According to rev-vdW-DF2//r2SCAN+rVV10, (cyclopentadienyl)tris(dimethylamido)hafnium adsorbed on a full inhibitor layer of isopropanol (bound by iPrOH → C3H7O* + ½ H2; 3.8 per nm²), less one molecule per cell, on pristine Ru(0001) (lateral cell area: 1.57 nm²) (remark: not checked against measurements) has an adsorption energy for molecular (undissociated) adsorption, negative if favourable of -1.07 eV.
According to r2SCAN+rVV10, Mo(CO)6 adsorbed on bare C54-TiSi2(001) (coverage 0.64 per nm², intact) (remark: the thin slab distorts; the surface is metastable, as it has a lower form; at best metastable, as a reacted form is lower in r2SCAN+rVV10) has a length of the shortest adsorbate-to-surface C-Ti bond of 2.13 Å, a length of the shortest adsorbate-to-surface O-Ti bond of 2.14 Å, a length of the shortest adsorbate-to-surface C-Si bond of 1.90 Å, a length of the shortest adsorbate-to-surface O-Si bond of 1.76 Å, a largest change in carbon-oxygen bond length on adsorption of 0.342 Å and a largest change in molybdenum-carbon bond length on adsorption of 0.209 Å.
At the detailed balance with unit sticking on r2SCAN+rVV10//rev-vdW-DF2 level, CH3CHCH2(ads) on TiN(100) with N/Ti termination (remark: the same calculation in rev-vdW-DF2 missed its lab check on binding energies) shows a log10 k_des (s⁻¹) at 200 °C of 10.1, a log10 k_des (s⁻¹) at 300 °C of 11.1 and a log10 k_des (s⁻¹) at 400 °C of 11.8.
At the transition-state theory on HSE06-D3(BJ)//r2SCAN+rVV10 with a CCSD(T) cluster correction level, the reaction O-MoCl4* + GeH4 → O-MoHCl3* + GeH3Cl (ligand swap with a co-reactant; following O-H* + MoCl5 → O-MoCl4* + HCl; the grafted Mo is bonded to one O of the surface) on α-cristobalite SiO2(101) with 4.9 single silanols per nm² (1.63 nm² cell) (remark: not checked against measurements) shows a log10 of the rate in s⁻¹ per unoccupied site for gas-phase reactant at 1 Torr crossing the barrier at 100 °C of -6.9, a log10 of the rate in s⁻¹ per unoccupied site for gas-phase reactant at 1 Torr crossing the barrier at 200 °C of -5.0, a log10 of the rate in s⁻¹ per unoccupied site for gas-phase reactant at 1 Torr crossing the barrier at 300 °C of -3.7, a log10 of the rate in s⁻¹ per unoccupied site for gas-phase reactant at 1 Torr crossing the barrier at 400 °C of -2.8, a base-10 logarithm of the rate constant (s⁻¹) at 100 °C, with the adsorbed state as the initial state of 1.3 and a base-10 logarithm of the rate constant (s⁻¹) at 200 °C, with the adsorbed state as the initial state of 3.5.
According to r2SCAN+rVV10, an unsupported (100) nanosheet comprising 6 cationic layers of antipolar Pbca-HfO2 (Miller indices referred to a 10.0 × 5.2 × 5.0 Å cell, 2 H2O adsorbed per 26 Å² surface cell on each side) (remark: not checked against measurements) has a surface stress σ_s parallel to the 5.04 Å side of the cell (+ tensile, − compressive) of -1.39 N/m, a surface stress ⊥ 5.04 Å cell edge (+ tensile, − compressive) of -2.10 N/m and an absolute in-plane shear surface stress parallel to the 5.04 Å cell edge of 0.00 N/m.
At the r2SCAN+rVV10 level, Al2O3 (amorphous, initially bare) after 2-for-1 substitution of Cl for O at 0.9 O sites per square nanometer (lateral cell area of 1.11 nm²) (remark: a rebuilt layer, which a real surface needn't reach; one patch of a glass that a learned potential made) shows a mean net atomic charge (Bader) of added Cl with 2 Al neighbours of -0.83 e and an average Cl-Al distance for added Cl with 2 bonded Al neighbors of 2.300 Å.
At the HSE06 on r2SCAN geometries level, an O atom (bonded to 3 Ga at 1.83 to 1.94 Å) in Ga2O3 in the amorphous state (sample 3, generated by quenching, no defect introduced) (remark: such values missed their lab check; a learned potential made the glass) shows a C_Q (e²qQ/h) of ¹⁷O of 6.48 MHz.
At the a mean-field microkinetic model on rev-vdW-DF2 (worse than guessing on published processes) level, thermal ALD of RhSi on Si-terminated MnP-type RhSi(011) (axes b < a < c) from RhCp(CO)2, then SiH4, then H2 (doses: 10 Pa for 2 s then 100 Pa for 10 s then 100 Pa for 10 s, with 5 s purges) (remark: this model missed its lab check; the model has no sink for the precursor's carbon, so any that stays limits growth; self-limited growth, with solid SiC favoured) shows a net number of Rh atoms deposited per unit area per cycle at 300 °C of 2.6 atoms/nm² and a net number of Si atoms deposited per unit area per cycle at 300 °C of 3.4 atoms/nm².
According to PBE0-D3(BJ)//ωB97X-D3(BJ), cleavage of the S(O)H2–O bond in gas-phase SO2H2 (remark: not checked against measurements) has a ΔE_diss(0 K) of 4.35 eV.
According to PBE0-D3(BJ), gaseous RuO3 has a magnitude of the dipole moment of 0.00 D, an energy of the highest occupied molecular orbital of -8.79 eV, a calculated HOMO–LUMO gap of 3.82 eV, a zero-point energy (ZPE) of 22.3 kJ/mol, a S° at T = 298 K of 286 J/(mol K) and an ω of the strongest IR band (harmonic) of 992 cm-1.
According to HSE06 + transition-state theory with r2SCAN prefactors, interstitial H in amorphous Ga-Zn oxide (Ga:Zn = 2:1) (168-atom sample no. 8) (remark: a learned potential made the glass; the activation energy is too high, to judge by measurements) has a log D (base 10, D in cm²/s) for the +1 charge state at 100 °C of -18.0, a log D (base 10, D in cm²/s) for the +1 charge state at 200 °C of -14.6, a log D (base 10, D in cm²/s) for the +1 charge state at 300 °C of -12.4 and a log D (base 10, D in cm²/s) for the +1 charge state at 400 °C of -10.8.
According to DFT (r2SCAN), interstitial N at the metastable form of the coincidence interface of Al-terminated θ-CuAl2(001) with Ta-terminated WC-type TaN(0001) (solute at its lowest-energy site, one per 1.08 nm², with TaN strained 0.1% and -3.7% to fit a 3:15 surface-cell match at 15° rotation) (remark: an idealized interface, with no sites tried inside the TaN; the clean interface may be only metastable) has a shortest N–Al interatomic distance involving the solute of 1.88 Å, a N solute charge from Bader analysis of -2.55 e and a Voronoi atomic volume of segregated N of 10.8 Å3.